Computed values

compound & space group & system & theory & remark & result \\
\hline
spinel magnesium cobaltite & - & temperature: 300, mass of: Co, mass: 27.0 & Boltzmann equation in r2SCAN, with Co's mass set to 27 & - & mean lattice thermal conductivity at 300 K by the Boltzmann equation in r2SCAN, with one element's mass changed 60.62 W/(m K); lattice thermal conductivity in its best direction at 300 K by the Boltzmann equation in r2SCAN, with one element's mass changed 60.62 W/(m K); lattice thermal conductivity in its worst direction at 300 K by the Boltzmann equation in r2SCAN, with one element's mass changed 60.62 W/(m K); ratio of the best direction's lattice thermal conductivity to the worst's at 300 K by the Boltzmann equation in r2SCAN, with one element's mass changed 1.00; mean lattice thermal conductivity with one isotope of each element at 300 K by the Boltzmann equation in r2SCAN, with one element's mass changed 61.74 W/(m K); mean width of the phonons, as a share of their frequency, at 300 K by the Boltzmann equation in r2SCAN, with one element's mass changed 0.40 % \\
BaB3N3F2 & P-3 & - & HSE & - & calculated band gap 5.7 eV \\
OF2 & Imm2 & - & r2SCAN+rVV10 & - & formation energy 0.0 eV/atom \\
Cs6MgTl6Sn6 & R-3 & temperature: 300 & Boltzmann equation in the hybrid HSE06 & - & mean width of the phonons, as a share of their frequency, at 300 K by the Boltzmann equation in HSE06 9.55 % \\
SrAlSn & P3m1 & - & r²SCAN & - & formation energy -0.5 eV/atom \\
vanadium(II) oxide & Cmcm & - & r2SCAN+U & - & shear modulus 107 GPa; Young's modulus 269 GPa \\
Ba4PdSb2 & I-42d & - & r2SCAN+rVV10 & - & density 5.54 g/cm³; energy above competing phases 54 meV/atom; cohesive energy 3.76 eV/atom \\
ordered Mg0.5Hg0.5Te & I-42d & temperature: 300 & Boltzmann equation in r2SCAN+rVV10 & - & mean lattice thermal conductivity in r2SCAN with dispersion forces at 300 K 0.70 W/(m K); lattice thermal conductivity in its worst direction at 300 K by the Boltzmann equation in r2SCAN 0.69 W/(m K); ratio of the best direction's lattice thermal conductivity to the worst's at 300 K by the Boltzmann equation in r2SCAN 1.05; mean width of the phonons, as a share of their frequency, at 300 K by the Boltzmann equation in r2SCAN 5.00 %; share of the lattice thermal conductivity that is tunnelling between modes at 300 K by the Boltzmann equation in r2SCAN 12.00 % \\
Na2PbNiO4 & C2/m & temperature: 300 & Boltzmann equation in PET-OMat, on a structure that the potential relaxed and DFT didn't & - & share of the heat-carrying phonons' scattering that is by four-phonon collisions at 300 K by the Boltzmann equation in a learned potential 3.1 %; free path beyond which half of the heat is carried at 300 K by the Boltzmann equation in a learned potential 34.4 nm; lattice thermal conductivity along a at 300 K by the Boltzmann equation in a learned potential 3.36 W/(m K); lattice thermal conductivity along b at 300 K by the Boltzmann equation in a learned potential 3.39 W/(m K); lattice thermal conductivity along c at 300 K by the Boltzmann equation in a learned potential 3.14 W/(m K) \\
Zr7N6F2 & P-3m1 & - & r²SCAN & - & volume 13 Å³/atom \\
Cs4ZnSnSb2Te2 & Pccm & - & HSE & - & volume 46 Å³/atom \\
WRh & P4/mmm & (201) face & r²SCAN & - & surface energy 3.1 J/m2 \\
nickelous oxide & Fm-3m & (100) face & r2SCAN+U & - & surface energy 1.1 J/m2 \\
BeAl2Se4 & I-4 & (121) face & r2SCAN+rVV10 & - & surface energy 0.8 J/m2 \\
O3-type sodium cobalt oxide & - & - & r2SCAN+U & - & shear modulus 107 GPa; Young's modulus 262 GPa \\
CaZn2Ga2P4 & R-3m & - & r²SCAN & - & formation energy -0.6 eV/atom \\
Ba2SrAu2Al2O5 & P1 & - & r²SCAN & - & shear modulus 23 GPa; Young's modulus 61 GPa \\
Ca6MgNiPt & Immm & - & r²SCAN & - & width of the hyperbolic range of photon energy 0.00 eV; chroma C* 7; lightness L* 84; redness a* -1; yellowness b* 7; least plasma energy over polarisations 2.48 eV \\
BNH & Cmcm & - & r2SCAN+rVV10 & - & magnetic moment 0.0 μB/atom \\
hafnium tungstate & Cmmm & - & r2SCAN+rVV10 & the magnetic order is undecided & largest atomic moment 0.26 μB; magnetisation 0.04 T; size of the spin polarisation at Fermi level 64 %; lead of parallel spins over the best other order 0.0 meV per magnetic atom \\
SrThP2 & I41/amd & - & r2SCAN+rVV10 & - & density 5.84 g/cm³; energy above competing phases 35 meV/atom; cohesive energy 5.44 eV/atom \\
CuCdZnAlTe4 & I-4 & - & r²SCAN & - & volume 30 Å³/atom \\
LiCa5BiS2F10 & I4mm & (100) face & r2SCAN+rVV10 & - & surface energy 0.8 J/m2 \\
SrO3 & Aea2 & - & Boltzmann equation in r2SCAN & - & share of the lattice thermal conductivity that is tunnelling between modes at 300 K by the Boltzmann equation in r2SCAN 11.37 %; ratio of the lattice thermal conductivity in r2SCAN at 300 K in the best direction to that in the worst 1.2; lattice thermal conductivity in r2SCAN at 300 K in the worst direction 2.20 W/(m K); mean width of the phonons, as a share of their frequency, in r2SCAN at 300 K 7.7 %; mean lattice thermal conductivity at 300 K by the Boltzmann equation in r2SCAN 2.45 W/(m K) \\